DFT results

r2SCAN+rVV10 run on orthorhombic PbBi2Sc2SnO12 (Cmm2) finished: theoretical band gap = 1.04 eV
r2SCAN+rVV10 run on rhombohedral K6YZr4Se10 (R-3m) finished: volume = 27.2 Å³/atom